Simulation summary

1. α-quartz GeO2 in P3_121, no. 152, diffusion of interstitial calcium, path: the lowest for long-range travel along one line, charge +2: HSE06 hybrid DFT (remark: not checked against measurements) migration barrier 0.21 eV, migration volume (positive if pressure raises the barrier) 1.7 Å³, slope of the migration barrier with tensile biaxial strain in the (001) plane -20 meV/%, slope of the migration barrier with tensile strain under uniaxial stress along [100] (minimum over orientations) -60 meV/%, slope of the migration barrier with tensile strain under uniaxial stress along [100] (maximum over orientations) 23 meV/%
2. surface step Ti(CH3)Cl3* + SiCl3* → Ti(CH3)Cl2* + SiCl4* at the (131) surface of C54-phase TiSi2 with mixed Si/Ti termination (axes a < b < c): rev-vdW-DF2 (remark: this method puts whole depositions too far uphill) reaction energy (each species adsorbed separately) 1.66 eV
3. shorted MIM capacitor with a wurtzite Al0.67Sc0.33N(0001) dielectric and W(110) electrodes, 8 cation planes thick, ordered alloy with zigzag chains of the rarer cation, bcc W strained to fit the film, abrupt single-domain model, with 1/3 N added for each outermost cation at its top interface, polarized away from the top interface: RPBE on r²SCAN+rVV10 geometries (remark: not checked against measurements; includes any change in the interface's reconstruction) energy change from the stoichiometric interface (relative to N2 at 0 K, uncorrected) -0.11 eV per N added
4. AlN in P63mc, S on N's site at the threading mixed (a+c) dislocation, Burgers vector 1/3⟨11-23⟩, line along [0001], glide plane (1-100), lowest core structure found, one defect per 10.0 Å of line: r2SCAN meta-GGA (remark: this method missed its lab check in Si; the core shifts or is rebuilt, so it depends on the defects' spacing; may not be converged with the cell's size) binding energy to the dislocation (positive if they attract, Fermi level 0.9 eV above the valence band) 2.19 eV, binding energy to the dislocation (positive if they attract, Fermi level 3.58 eV above the valence band) 4.54 eV
5. HfC in Fm-3m, no. 225, interstitial chlorine, Cl pushes one C aside and takes its lattice position, HCl/H2 atmosphere at 1 bar of each gas, barring compound formation: RPBE on rescaled r²SCAN geometries (remark: not checked against measurements) log10 of the solubility in Cl atoms per host atom (100 °C) -79.2, log10 of the solubility in Cl atoms per host atom (400 °C) -45.7, log10 of the solubility in Cl atoms per host atom (800 °C) -30.0
6. beta-Si3N4 in P6_3/m, no. 176, silver dopant on a silicon site, charge -2, spin 1/2, about Cs symmetry, nucleus: Si with 4 N at 1.66 to 1.75 Å, 3.13 Å from the atom with the most spin: r²SCAN on HSE06 geometries (remark: the isotropic part lacks core polarization) isotropic ²⁹Si hyperfine coupling a 13.8 MHz, axial ²⁹Si hyperfine coupling b (A∥ = a + 2b) -1.33 MHz
7. Si0.5Ge0.5(100)-(2×1), with one H on each dimer atom, recoil ejection of Ge from the surface, kick along the outward normal to the Ge atom, which has 3 Ge-Ge and 1 Ge-Si bonds to the surface and lies 2.66 Å below the highest atom, 1.22 nm² cell at 0 K: r2SCAN meta-GGA (remark: on a coarse k-mesh that may miss the band edges) calculated band gap of the slab (before the kick) 1.71 eV
8. SiCl4 adsorbed on Si-terminated IrSi(011) (axes b < a < c) precovered with 7.6 Si per nm², 1.57 nm² cell: r²SCAN+rVV10//rev-vdW-DF2 (remark: the same calculation in rev-vdW-DF2 missed its lab check on clean surfaces) adsorption energy (negative if bound) -0.45 eV, change in adsorption energy from the clean surface (positive if weaker) 0.08 eV
9. diamond (C), pair made of oxygen on a lattice site and oxygen on a lattice site, charge +1, spin 1/2, about Cs symmetry, nucleus: C with 4 C at 1.47 to 1.55 Å, 1.47 Å from the atom with the most spin, mean of 2 alike: PBEsol on HSE06 geometries isotropic ¹³C hyperfine coupling a -20.5 MHz, axial ¹³C hyperfine coupling b (A∥ = a + 2b) 1.18 MHz, net spin on the atom (in its Voronoi cell) 0.006 electrons
10. Y at the Σ5 (001) twist boundary in face-centred cubic Cu, most open Cu substitutional site, solute coverage 1/0.64 nm⁻²: r2SCAN meta-GGA (remark: this method missed its lab check) segregation energy from a substitutional site in bulk Cu (negative if bound) -1.32 eV
11. initially bare hexagonal La2O3(0001) surface with 2 F in place of each of 7.5 O per nm², reaction O(surface) + 2 HF(g) → 2 F(surface) + H2O(g), surface unit cell of 1.20 nm²: HSE06//r²SCAN+rVV10 (remark: not checked against measurements; a rebuilt layer, which a real surface needn't reach) mean reaction energy (from zero up to this coverage) -3.30 eV, mean reaction energy (from 5.8 per nm² up to this coverage) -3.31 eV
12. pristine Al(111) surface, reaction SiH3* → SiH2* + H* (further dissociation; following SiH4 → SiH3* + H*; the grafted Si is bonded to one Al of the surface), surface cell area 1.10 nm²: r²SCAN+rVV10 Si-H distance at the transition state (a bond that the reaction breaks) 1.91 Å, lower bound on the transition state's imaginary frequency 115 cm-1
13. the reaction ZrHF3* + H* → ZrF3* + H2* on Al-terminated D023-ZrAl3(110): optB88-vdW//rev-vdW-DF2 (remark: this method puts whole depositions too far uphill) reaction energy (each species adsorbed separately) 1.06 eV
14. amorphous In-Zn oxide (In:Zn = 2:1), In atom (neighbours O at 2.05, 2.09, 2.18, 2.29 and 2.34 Å; nearest metal In at 3.20 Å; 2.47 Å from the defect) at an O vacancy (charge +2; the missing O was bonded to 4 In and 1 Zn; nearest metals In at 2.3 Å, In at 2.3 Å, Zn at 2.4 Å, In at 2.4 Å and In at 2.5 Å): r²SCAN ΔSCF (remark: not checked against measurements; a learned potential made the glass; without the cell's charged background, about 0.2 eV higher per unit of positive charge) core-level In 3d binding-energy shift (relative to its element's mean in the defect-free film) 0.72 eV
15. Si(100)-(2×1), with one F on each dimer atom, etch step (*Si)2(*SiF)SiF + F2(g) → (*Si)2SiF2 + *SiF2 (F2 breaking the Si-Si dimer bond; doped with P; P in place of a subsurface Si, two bonds from the site), 1.18 nm² cell: r²SCAN+rVV10 (remark: a state is metallic, and so sensitive to the k-mesh; for very heavy doping, and the dopant's effect is uncertain by about 0.1 eV) change in the cell's outward dipole (after the step, with any gaseous product gone, from the surface before the step) -0.01 e Å
16. zinc-blende ZnSe in F-43m, no. 216, pair made of a chlorine dopant on a selenium site and interstitial hydrogen, charge 0, C2v symmetry, local vibrational mode: the highest of 4, an asymmetric Zn-H-Zn stretch: PBEsol at r²SCAN's lattice (remark: rough, as the stretch pulls hard on its neighbours) harmonic wavenumber (64-site cell, one k-point) 1559 cm-1
17. MnCl2 (10-14), reaction Mn* + 2 Cl* + 2 CH3SH(g) → Mn vacancy + Mn(SCH3)2(g) + 2 HCl(g) at a top Mn atom (originally bonded to 5 Cl), surface unit cell of 1.58 nm²: ωB97M-V//r²SCAN+rVV10 (remark: r2SCAN+rVV10 missed its lab check on which materials etch) overall reaction energy per atom removed 4.67 eV
18. gaseous FeCpMe(CO)2⁺, doublet, cation of: dicarbonyl(cyclopentadienyl)(methyl)iron: ωB97X-D3(BJ) zero-point energy 3.808 eV
19. zinc-blende AlP in F-43m, no. 216, vanadium dopant on an aluminum site: DD-RSH-CAM distance from the V atom to its nearest neighbour, P (charge 0) 2.40 Å, displacement of the V atom from the lattice site (charge 0) 0.05 Å, distance from the V atom to its nearest neighbour, P (charge -1) 2.46 Å, displacement of the V atom from the lattice site (charge -1) 0.10 Å
20. bilayer of GaSe-type In2SSe (S-In-In-Se from the bottom) on GaSe-type In2SSe (Se-In-In-S from the bottom) with its upper layer shifted 5/12 of the cell's long diagonal from AbbA AbbA stacking, sites lettered from the bottom, anions in capitals, AbbA BccB is at 1/3: r²SCAN+rVV10 (remark: not checked against measurements) energy relative to AbbA BccB stacking 12.85 meV per unit cell, interlayer spacing between the facing atomic planes 3.060 Å, electrostatic potential step (vacuum above minus below) 22.6 mV
21. amorphous indium zinc oxide with an atomic In:Zn ratio of 1:5, In atom (bonded to 5 O; 2.72 Å from the defect) at two interstitial H from a split H2 (charge 0; as one H on metal and a hydroxyl; the metals nearest to either H are Zn at 1.6 Å, Zn at 2.4 Å, Zn at 2.5 Å, In at 2.6 Å and In at 2.7 Å): r2SCAN meta-GGA (remark: such values missed their lab check, which had only other elements; a learned potential made the glass; includes a lasting rearrangement of the glass) quadrupole coupling C_Q of ¹¹⁵In -147 MHz, field-gradient asymmetry η 0.53
22. h-BN in P63/mmc, B on N's site, net spin 1 μB at charge -1 and 0 μB at charge -2: DD-r²SCAN mass-weighted displacement ΔQ between the charge states (-1/-2) 2.98 amu^½ Å, largest displacement of an atom between the charge states (-1/-2) 0.64 Å
23. F2 adsorbate on a hydroxylated In2O3(111) surface (bixbyite structure) with a bridging OH coverage of 3.4 per nm², molecular adsorbate, areal density 0.56 nm⁻²: r²SCAN+rVV10 (remark: partly dissociated, with a bond stretched by over 18%; at best metastable, as a reacted form is lower in r2SCAN+rVV10) deformation energy of the surface 0.29 eV, deformation energy of the adsorbate 1.07 eV, interaction energy of the deformed adsorbate and surface -2.06 eV, nonlocal dispersion term of the adsorption energy -0.11 eV, zero-point energy change on adsorption 0.02 eV, highest harmonic wavenumber of the adsorbate 453 cm-1
24. transition structure for the gas-phase insertion reaction between YCl3 and SiF2 to give Y(SiClF2)Cl2, singlet PES: ωB97X-D3(BJ) Y-Cl distance (breaking bond) 3.32 Å, Y-Cl Mayer bond order (breaking bond) 0.14, Y-Si distance (forming bond) 2.74 Å, Y-Si Mayer bond order (forming bond) 0.57, Si-Cl distance (forming bond) 2.10 Å, Si-Cl Mayer bond order (forming bond) 1.07